Computed values

Compound  Space group  System  Functional  Remark  Result  experimental value
Ga5PAs4  Cm  -  HSE06@PBE  -  calculated largest energy gap near the Fermi level 1.475 eV; calculated energy separation between the highest filled and lowest empty states 1.475 eV  GaP0.2As0.8 (alloy, F-43m): band gap = 1.67 eV (polycrystal, 1e+17 carriers per cm³, 300 K, direct, electroreflectance)
rhombohedral BiSbSeTe2  R3m  isolated sheet, 1L nanosheet  LDA  doubtful  electron affinity 4.6 eV  -
L12 Co3Ta  -  (111) face, 6.2-Å-thick slab  PBEsol  -  specific surface energy 3.1 J/m^2  -
ε-Fe3N  -  neutral N-site vacancy (V(N)), 24-atom simulation cell, N-rich chemical potentials  PBEsol  -  ΔEf 1.3 eV  -
orthorhombic NiPtSi2  Pmc21  (010) face, 11.7-Å-thick slab  r2SCAN  -  specific surface energy 2.2 J/m^2  -
trigonal GaIn2P3  P3m1  Cd dopant on an In site (Cd(In)) (site 2 of 2), 1 out of 8  PET-MAD-S 1.6 (machine-learned potential)  -  substitutional energy 0.8 eV  -
orthorhombic GaCr2Nb  Ama2  -  RPBE  doubtful: it includes the strain energy of another functional's geometry  ΔE_mix vs. Pm-3n Cr3Ga and Pm-3n Nb3Ga 57.93 meV atom⁻¹  -
trigonal Ta5ZrC6  P-3m1  Sc dopant on a Ta site (Sc(Ta)) (site 3 of 3), x_Sc = 20%  TPSS  -  average DOS within approximately ±0.4 eV of the Fermi level 0.263 states/eV per atom  -
orthorhombic NiFeCeSi  Cmcm  -  PBE  -  magnetic moment 0.1 μB per atom  -
Si5GeN8  Pm  neutral Si vacancy (site 3 of 5), 28-atom cell, from the pure elements  rSCAN  doubtful: it includes the strain energy of another functional's geometry  ΔEf 12.0 eV  -
TiN  -  (001) face, 14.9-Å-thick slab  CHGNet 0.3.0 (machine-learned potential)  -  specific surface energy 0.8 J/m^2  -
orthorhombic PtSnS4  Imma  (110) face, 10.2-Å-thick slab  SCAN  doubtful: it includes the strain energy of another functional's geometry  specific surface energy 0.6 J/m^2  -
Cd4STe2Se  Pmm2  Ag substituting for Cd (next to 2 Se and 2 Te), 6.25% Ag  LDA  -  lattice parameter along the a axis 4.346 Å; unit-cell edge length b 8.671 Å; lattice constant c 6.149 Å; doped-site bond distance d_avg, averaged over the 4 nearest neighbours 2.618 Å; volume change per atom -0.864 %  -
tetragonal Co2YGe2  I4/mmm  -  r2SCAN  -  average DOS within approximately ±0.2 eV of the Fermi level 0.506 states/eV per atom  -
AlInGa6P4As4  P1  -  PBE+D3(BJ)  -  calculated energy band gap 1.0 eV  -
rhombohedral AgLiF2  R-3m  (10-10) face, 4.3-Å-thick slab  PBEsol  -  calculated energy band gap 0.5 eV  -
WTa2N3  -  thin (10-10)-oriented layer, approximately 9 Å thick, indexed in the ordered unit cell, with C on the outermost N sites  PBEsol  -  average distance from each atom to its closest neighbor 2.018 Å; thickness t measured between outermost atomic centres 7.945 Å; distance from a substituted site to the nearest host atom in the film 1.949 Å  -
orthorhombic WCoP  Pnma  Re dopant on a W site (Re(W)), 1 out of 8  PBEsol  -  substitutional energy 0.3 eV  -
ilmenite-type NbLiO3  R-3  Cd dopant on a Li site (Cd(Li)), 1 out of 8  PBEsol  doubtful: it includes the strain energy of another functional's geometry  substitutional energy 3.5 eV  -
triclinic W2Zn2Ca3SrO12  P1  -  vdW-DF-C09  doubtful  mh* (harmonic average over directions) 0.848 m₀  -
trigonal MgSiN2  P3m1  C dopant on a N site (C(N)) (4-fold site), 1 out of 18  LDA  -  total spin moment per cell 1 μ_B; maximum local spin moment 0.661 μ_B  -
rhombohedral BeSiP2  R3m  (11-20) face, 7.2-Å-thick slab  r2SCAN+D3(BJ)  -  electron affinity 5.0 eV  -
monoclinic Mo2ZrHfC4  C2/m  (010) face, 6.3-Å-thick slab  PBEsol  -  average distance from each atom to its closest neighbor 2.082 Å; slab thickness d between the centres of the outermost atoms 4.731 Å; smallest interatomic separation 1.993 Å  -
1T-NbS2  P-3m1  Br substituting for S, under +1% of biaxial strain in the (0001) plane, 1 in 18  PBE+D3(BJ)  -  average DOS within approximately ±0.4 eV of the Fermi level 0.398 states/eV per atom  -